Q: What does r2SCAN+rVV10 give for the ligand transfer O* + COF2 → O-COF* + F*, which hands F to a top Mg atom (originally bonded to 5 O) on clean MgO(100) (cell area 1.41 nm²) (remark: the saddle may be that of another motion)?
A: The Bader charge of the reacting Mg atom at the transition state is 1.76 e, the Bader charge of the reacting O atom at the transition state is -1.44 e, the Bader charge of the reacting C atom at the transition state is 2.40 e and the Bader charge of the reacting F atom at the transition state is -0.92 e.